amorphous InGaZnO4, O atom (of a hydroxyl; neighbours In at 2.18 Å (which has 5 O), In at 2.23 Å (6 O), In at 2.52 Å (6 O); H at 0.970 Å; 0.97 Å from the defect) at interstitial H (charge +1; as a hydroxyl; nearest metals In at 2.6 Å, In at 2.6 Å, In at 2.8 Å, Ga at 3.3 Å and In at 3.3 Å), 1 eV broadening, energy scale calibrated to ZnO's measured peak | r2SCAN with a full core hole (remark: such values missed their lab check; a learned potential made the glass) | O K-edge onset energy (σ = 0.25 Mb) 533.36 eV | center of mass of the O K-edge XAS spectrum between 528 and 548 eV 539.14 eV | O K-edge XANES peak energy (peak 1 of 3) 535.3 eV | E_peak (O K-edge XAS, 2nd of 3 peaks) 539.8 eV | E_peak (O K-edge absorption, peak 3 of 3) 546.3 eV